Simulation summary

formula & space group & system & theory & remark & result \\
\hline
pristine Ru(0001) slab & - & band of the symmetric C-H stretch of CH2 bonded to C and three Ru (one mode per cell) at the reacting site after the step ZnEt* → Zn* + Et* (earlier: ZnEt2 dissociates at its bond to Et), 1.0 nm² supercell & r²SCAN+rVV10 & not checked against measurements; the product may have lower forms & infrared intensity per cell for polarization perpendicular to the surface 1.4 km/mol \\
m-hafnia & - & substitutional indium on the hafnium site complexed with substitutional niobium on the hafnium site, charge -1, spin 1/2, about C1 symmetry, nucleus: O with 3 Hf at 2.15 to 2.26 Å and 1 Nb at 2.16 Å, 2.16 Å from the atom with the most spin & DD-PBE0 on HSE06 geometries & - & isotropic ¹⁷O hyperfine constant A_iso 1.39 MHz; anisotropic part b of the ¹⁷O hyperfine interaction (A∥ = a_iso + 2b) -4.07 MHz; ¹⁷O quadrupole coupling constant -1.07 MHz; net unpaired spin inside the atomic Voronoi polyhedron 0.037 electrons \\
H transfer to the surface (SiH₂Cl₂* → SiHCl₂* + H*) on the Si-terminated (112) slab of tetragonal WSi₂ with a preadsorbed W layer of 18.5 atoms nm⁻² & - & 1.24 nm² surface supercell & r²SCAN+rVV10//rev-vdW-DF2 & the same calculation in rev-vdW-DF2 missed its lab check on clean surfaces' barriers; the layer is metastable; only an estimate, as no saddle converged; a reactant or product has no intact minimum; it binds differently on the clean surface; further bonds break past the saddle & change in apparent activation energy relative to the clean surface, both measured from the gas phase -4.17 eV \\
otherwise H-terminated InN(0001) & - & reaction CH3* + H* → CH2* + H2(g) (elimination from an adsorbed fragment; the group's H leaves with the other site's H) at two neighbouring top atoms (In-CH3 and In-H), θ(H) = 3/4, in-plane cell area 1.30 nm² & rev-vdW-DF2//r²SCAN+rVV10 & not checked against measurements & activation energy E_a 2.11 eV; E_a,rev (from adsorbed products) 0.77 eV \\
rearranged form of amorphous SiO2 with F & - & one impact of a neutral 5 eV F atom, incident along the normal, on a line that passes 0.56 Å from F 1.4 Å below the top and 0.92 Å from Si 2.3 Å below the top, slab at 0 K, depths below the host's highest atom, negative above it & r²SCAN molecular dynamics & one trajectory, not a mean; a learned potential made the glass & projectile depth at 88.6 fs 1.11 Å; projectile depth at 112.6 fs 1.31 Å; projectile depth at 154.5 fs 0.98 Å; projectile depth at 196.5 fs 1.13 Å \\
HfO₂/SiO₂ on a (001)-oriented silicon substrate & - & O atom (bonded to 1 Si at 1.56 Å and 1 Hf at 2.00 Å with an angle of 126°; 4.0 Å from the defect's centre; 0.1 Å into the amorphous HfO2 from the SiO2/HfO2 interface nearest the channel's upper face) at an O vacancy (charge 0; 3.5 Å into the amorphous HfO2 from the SiO2/HfO2 interface nearest the channel's upper face) in a stack & r²SCAN ΔSCF on HSE06 geometries & atoms' shifts narrowly missed their lab check; one small model of the interface & O 1s BE shift vs. the same atom without the defect -0.03 eV \\
monoclinic gallium(III) oxide & - & substitutional beryllium on the gallium site complexed with substitutional germanium on the gallium site, ground-state configuration in each charge state & DFT (r2SCAN) & not checked against measurements & relaxation volume ΔV_rel of the 0 charge state -8.6 Å3; rate of change of formation energy with (001) in-plane biaxial tensile strain at charge 0 119 meV/%; strain derivative of the defect formation energy under uniaxial tension along [100], charge state 0 8 meV/% \\
WSe2 & - & recoiling W atom, 2H polytype, bonded to 6 Se, 150-atom cell at 0 K, at r2SCAN+rVV10's lattice, kicked about 3° off the line of one of its bonds, away from that neighbour, 42° from pointing at a bonded neighbour, 47° from the c axis, on a line that passes 1.4 Å from the Se atom 3.9 Å ahead & r²SCAN molecular dynamics & not checked against measurements; from the kinematics of one head-on collision with a free atom & E_min of Xe ions to transfer E_d (any surviving defect) 24.4 eV; minimum electron kinetic energy to reach the recoil threshold for any residual lattice damage 1000 keV \\
an adatom of O on free-standing monolayer SnO & - & - & dielectric-dependent range-separated hybrid r²SCAN & at one charge the adatom has sunk in, nearly as a split interstitial; such values missed their lab check & E(0/-2) - E_VBM 3.37 eV; E_CBM - E(0/-2) 2.25 eV; absolute (0/-2) transition level (vacuum level = 0) -3.68 eV \\
the reaction SiCl3N(C(CH3)(NCH(CH3)2))(CH(CH3)2)* → SiCl2N(C(CH3)(NCH(CH3)2))(CH(CH3)2)* + Cl* on Co/Si-terminated CoSi2(110) & - & - & RPBE//rev-vdW-DF2 & a lower, chelated state may have been missed; the reactant is unbound in this method, so this means little & activation barrier relative to the adsorbed reactant 1.01 eV \\
gaseous Te(NMe2)(OH) & - & name: (dimethylamido)(hydroxo)tellurium & binary-encounter-Bethe (BEB) theory on G0W0 levels//ωB97X-D3(BJ) & this method missed its lab check & peak electron-impact TICS 15.8 Å² \\
the gas-phase dissociative electron attachment e⁻ + BMe2(tBu) → BMe(tBu) + CH3⁻ & - & - & PBE0-D3(BJ)//ωB97X-D3(BJ) & not checked against measurements & thermochemical threshold E_th(0 K) 4.35 eV \\
thermal ALD of Ti5Si3 on Si/Ti-terminated Ti5Si3(0001) from Ti(CH3)2Cp2, then SiCl4, then H2 & - & doses: 10 Pa for 2 s then 100 Pa for 10 s then 100 Pa for 10 s, with 5 s purges & a mean-field microkinetic model on optB88-vdW//rev-vdW-DF2 (worse than guessing on published processes) & this model missed its lab check; the model has no sink for the precursor's carbon, so any that stays limits growth; some by-products' volatility is assumed; no growth of Ti5Si3, with solid TiCl3 favoured; that may be false, as this functional puts deposition too far uphill & net growth per cycle of silicon at a deposition temperature of 100 °C 0.00 atoms/nm²; net growth per cycle of titanium at a deposition temperature of 100 °C 0.00 atoms/nm² \\
wurtzite gallium nitride & - & substitutional lithium on the gallium site complexed with the fluorine interstitial, total magnetic moment 0 μB for q = +1 and 1 μB for q = 0 & DD-r²SCAN & the same atoms are lower as another defect; the spin is unsure; may be a broken-symmetry spin state; from an extrapolated curve; such barriers missed their lab check, and real ones can be far lower & classical thermal barrier for hole capture from the 1D configuration-coordinate model, starting charge state 0 0.01 eV; Marcus barrier for hole capture in charge state 0 0.01 eV \\
HCOOH* dissociation to HCOO* + H* on Cl/Mo(321) with 7.2 Cl atoms/nm² & - & 1.11 nm² surface supercell & harmonic transition-state theory on optB88-vdW//rev-vdW-DF2 & the same calculation in rev-vdW-DF2 missed its lab check on clean surfaces' barriers; any barrier to entering the layer is left out & log10 of the reactive sticking coefficient at 300 °C, neglecting site blocking by the layer 0.0 \\
(0001)-oriented β-Si₃N₄ covered by NH₂ and NH species at respective areal densities of 6.0 and 6.0 per nm² & - & etch step (*N)2(*NH)SiCl + HF(g) + H2O(g) → (*N)2SiClF···*NH2 + H2O(g) (HF adding across the Si-N back bond (to *NH), with H2O as the proton's relay), 1.50 nm² supercell & RPBE//r²SCAN+rVV10 & r2SCAN+rVV10 missed its lab check on barriers & barrier height ΔE‡ above the adsorbed pre-reaction complex 1.73 eV; transition state energy E_TS referenced to the free reactants 1.11 eV; ΔE‡_rev (from an intermediate) 1.04 eV \\
boron nitride & F4̄3m, cubic & substitutional magnesium on the boron site, charge +1, spin 1, about C3v symmetry, nucleus: Mg with 4 N at 1.82 to 1.85 Å, part of the defect, 1.85 Å from the atom with the most spin & r²SCAN on HSE06 geometries & probably depends on the cell's size; the isotropic part lacks core polarization & isotropic HFCC of magnesium-25 4.96 MHz; axial component b of the ²⁵Mg hyperfine tensor (A_∥ = A_iso + 2b) 1.17 MHz \\
reaction Rh(C2H4)2(acac)* → Rh(CH3C(O)CHC(CH2)O)(C2H4)2* + H* on Rh(211) precovered with 7.9 NH per nm² & - & 1.78 nm² cell, acac: acetylacetonate & RPBE//rev-vdW-DF2 & the reactant is unbound in this method, so this means little & activation barrier relative to the adsorbed reactant 1.39 eV \\
4H-silicon carbide & - & substitutional arsenic on the silicon site complexed with substitutional magnesium on the silicon site, 4H polytype, charge 0, spin 1/2, on the quasi-cubic site of Si and the quasi-cubic site of Si, about C1 symmetry, nucleus: Mg with 4 C at 2.06 to 2.17 Å, part of the defect, 2.17 Å from the atom with the most spin & r²SCAN on HSE06 geometries & the isotropic part lacks core polarization & isotropic HFCC of magnesium-25 2.92 MHz; axial component b of the ²⁵Mg hyperfine tensor (A_∥ = A_iso + 2b) -3.30 MHz \\
two-HF pathway for Si–N cleavage of the silicon nitride model cluster Si(NHSiH₃)F₂-NHSiH₃ in water & - & explicit solvation by 3 extra waters, 1 molar etchant in preassociated form, associative channel & LC-ωPBE-D3(BJ)/SMD//B3LYP-D4 & this method missed its lab check & Gibbs free energy of the reactant complex relative to the separated reactants at 25 °C 32.0 kJ mol⁻¹; G_rel of the Si–F bond-forming, H-transfer transition state TS1 (25 °C, zero at separated reactants) 45.7 kJ mol⁻¹; Gibbs free energy of the first intermediate (adduct) relative to the separated reactants at 25 °C 24.2 kJ mol⁻¹; Gibbs free energy of the second intermediate (adduct) relative to the separated reactants at 25 °C -1.8 kJ mol⁻¹; relative free energy ΔG of the adduct INT3 at 25 °C with the separated reactants as reference 17.8 kJ mol⁻¹; ΔG of adduct intermediate IM4 with respect to the separate reactants at 25 °C -37.1 kJ mol⁻¹ \\
ZrO₂(1̄11) (monoclinic), fluorinated, 18.0 F per nm² & - & etch step HF(g) → F (on 1 Zr) + H (on 1 O), with the surface's Zr-F and Zr-F formed, and O-Zr and Zr-F parted (HF splitting its H-F bond, starting over Zr and O), 1.33 nm² supercell & r²SCAN+rVV10 & not checked against measurements; the surface is metastable, as it has a lower form & pre-reaction adsorption energy (negative = favorable) -0.79 eV; E(product) − E(separated reactants) -0.02 eV \\
the reaction SiH3Br* → SiH2Br* + H* on Sc/Si-terminated ScSi(010) (axes c < a < b) & - & - & harmonic transition-state theory on rev-vdW-DF2 & this method missed its lab check on barriers; it probably has a faster way to split; no saddle was found on the path & reactive sticking coefficient at 300 °C (log10) 0.0 \\
SiH2(NEt2)2 adsorbed on Si(100)-(2×1), with one NH2 and one H on each dimer, and every NH2 on the same side of the row & - & coverage 0.42 per nm², intact & r²SCAN+rVV10 & - & slab deformation energy 0.02 eV; adsorbate contribution to the deformation energy 0.02 eV; interaction energy between the distorted adsorbate and distorted surface -0.69 eV; E_ads,nl (nonlocal dispersion part of the adsorption energy) -0.48 eV \\
a shorted capacitor of wurtzite ZnO (0001) between W(110) electrodes & - & 8 cation planes thick, bcc W strained to fit the film, single domain, planes counted from the interface that the polarization points away from & r²SCAN+rVV10 & not checked against measurements; an interface reacted & DOS(E_F) of cation plane 1 0.046 per eV per cation; DOS(E_F) of cation plane 2 0.0091 per eV per cation; DOS(E_F) of cation plane 3 0.0076 per eV per cation; DOS(E_F) of cation plane 4 0.0078 per eV per cation; DOS(E_F) of cation plane 5 0.0068 per eV per cation; DOS(E_F) of cation plane 6 0.0056 per eV per cation \\
alpha-aluminum oxide & - & substitutional zinc on the aluminum site complexed with substitutional zinc on the aluminum site, charge -1, spin 1/2, about C1 symmetry, nucleus: O with 3 Al at 1.82 to 1.95 Å and 1 Zn at 2.15 Å, 2.78 Å from the atom with the most spin & DD-PBE0 on HSE06 geometries & HSE06, which gave the structure, may spread the hole too far; the sign means little, as η is near 1 & ¹⁷O quadrupole coupling constant 1.39 MHz \\
pristine W(110) slab & - & band of the symmetric W-C stretch of C bonded to O and three W (one mode per cell) at the reacting site after the step Mo(CO)6 → Mo(CO)5* + CO*, 1.1 nm² supercell & rev-vdW-DF2 & the product may have lower forms & mean internuclear distance r of the bonds taking part in the stretch 2.102 Å \\
SiH₂I₂* → SiH₂I* + I* on Si-terminated C54-TiSi₂(111) with preadsorbed N(CH₃)₂ at 3.7 nm⁻² & - & 1.36 nm² surface supercell & optB88-vdW//rev-vdW-DF2 & the same calculation in rev-vdW-DF2 missed its lab check on clean surfaces' barriers; the layer rearranges into a higher form than its reference, and a lower one may exist; the clean surface was searched harder than the layer; it binds differently on the clean surface & change in apparent activation energy relative to the clean surface, both measured from the gas phase 0.24 eV \\
gallium zinc oxide (amorphous, 1 Ga per 1 Zn) & - & Zn atom (bonded to 4 O; 2.92 Å from the defect) at an O vacancy (charge +2; the missing O was bonded to 1 Ga and 3 Zn; nearest metals Ga at 2.1 Å, Zn at 2.7 Å, Zn at 2.8 Å, Zn at 2.9 Å and Ga at 3.2 Å) & DFT (r2SCAN) & not checked against measurements; a learned potential made the glass; includes a lasting rearrangement of the glass; without the cell's charged background, about 0.2 eV higher per unit of positive charge; with the core hole its sign may differ & initial-state Zn 1s core-level shift (CLS) from the mean Zn binding energy in the defect-free film 0.20 eV; initial-state chemical shift of the Zn 1s XPS binding energy from the same atom's defect-free value 0.16 eV \\
loss of one H atom from adsorbed NiHCl to the surface, forming NiCl* and H*, on Al-terminated NiAl(100) & - & - & r²SCAN+rVV10//rev-vdW-DF2 & this method puts whole depositions too far uphill & reaction energy with each species adsorbed separately 0.29 eV \\
carbon & Fd3̄m, cubic & germanium at a substitutional site complexed with magnesium at a substitutional site, charge +1, spin 1/2, about Cs symmetry, nucleus: Ge with 4 C at 1.85 to 2.35 Å and 1 Mg at 2.25 Å, part of the defect, 2.45 Å from the atom with the most spin & r²SCAN on HSE06 geometries & - & C_Q(⁷³Ge) -57.0 MHz; net unpaired spin inside the atomic Voronoi polyhedron -0.010 electrons \\
GeS₂ glass & - & reaction S-S + NH3 → S-NH2 + H-S of one molecule with one S-S bond, at one 2.06 Å bond picked as typical, with the attacked S bonded to 2 S, and the leaving S to 1 S and 1 Ge at an angle of 96° to the bond & r²SCAN on r²SCAN+rVV10 geometries & the same calculation in r2SCAN+rVV10 missed its lab check on reaction energies; a learned potential made the glass & ΔE_r with respect to the isolated gas molecule and the empty glass host (exothermic if < 0) 0.43 eV \\
hafnon (hafnium silicate) & - & substitutional boron on the silicon site complexed with substitutional titanium on the hafnium site, charge -1, atom: B with 4 O at 1.48 to 1.52 Å, part of the defect & DFT (r2SCAN) & - & ground-state Bader charge of B 2.38 e \\